Calculated properties

Task: estimate the hybrid DFT (HSE06) result for orthorhombic B2 La1 Rh1 Ru2 (space group Cmmm).
Answer: DOS within ~0.2 eV of E_F 0.304 states/eV per atom